crystal & space group & system & theory & wavenumber of the lowest-lying optical phonon at the Brillouin zone centre (negative if imaginary) [1/cm] \\
\hline
AgCl6Cs2Ga & #164 & +1.6% uniaxial strain along [0001] & SevenNet-l3i5+D3(BJ) (machine-learned potential) & 28.55 \\
SnZnSeTe & P3m1 & - & PBE & 24.94 \\
KNbCl6 (potassium hexachloroniobate(V)) & #216 & +0.8% biaxial strain in the (001) plane & SevenNet-l3i5+D3(BJ) (machine-learned potential) & -28.41 \\
AgCo2Ni & #160 & - & MACE-MPA-0 (machine-learned potential) & 64.03 \\
Cu2InAlO4 & Imm2 & - & SevenNet-l3i5+D3(BJ) (machine-learned potential) & 42.00 \\
Nb2SSe3 & #156 & - & GFN1-xTB (tight binding) & -37.85 \\
trigonal tellurium & - & -1% biaxial strain in the (0001) plane & PBEsol & 81.42 \\
BaFe2NbO6 & #146 & - & SevenNet-0 (machine-learned potential) & 100.2 \\
Ga4NbSb4Sc2V & #21 & - & PET-OMat-S (machine-learned potential) & -41.15 \\
MgO3Ta & #221 & - & PBEsol & -176.5 \\
Hg2SSe2Zn & #8 & - & MACE-MPA-0 (machine-learned potential) & 24.82 \\
TiS2 & P-3m1 & +2.4% biaxial strain in the (0001) plane & r2SCAN+rVV10 & 133.0 \\